Calculated properties

DFT-PBEsol gives SrMnAl₃ (space group Pm3̄m) a Poisson's ratio (Hill) of 0.257, an isotropic aggregate VP of 5.979 km/s, a transverse elastic wave velocity in the polycrystal of 3.418 km/s and a Debye temperature from elastic constants of 417.0 K.
DFT-r2SCAN gives SrGeS₃ (space group Pm3̄m) a Poisson's ratio (Hill) of 0.284, an isotropic aggregate VP of 5.410 km/s, a transverse elastic wave velocity in the polycrystal of 2.971 km/s and a Debye temperature from elastic constants of 352.6 K.